Computed values

| compound | system | method | remark | result |
|---|---|---|---|---|
| magnesium atom replacing rhodium at the Σ3 [11̄0](111) symmetric tilt grain boundary in RhAl of CsCl type | 1 solute atom per 0.61 nm² | PBEsol | not checked against measurements; the solute relaxes over 1 Å off that site | segregation energy at the most stable site, relative to a substitutional site in bulk RhAl (negative = favorable segregation) -1.46 eV |
| RhAl(110)/O-terminated α-quartz SiO₂(0001) coincidence interface with Cu substituted on Al sites | substituting for Al 3.2 Å from the interface plane, one solute atom per 1.25 nm², matched at 10:6 surface cells, rotated by 0°, SiO₂ strained by 0.9% and -1.1% | r2SCAN | not checked against measurements; an idealized interface, with no sites tried inside the SiO2; the partner has distorted | segregation energy relative to a substitutional site in bulk RhAl (negative = favorable segregation) 0.94 eV |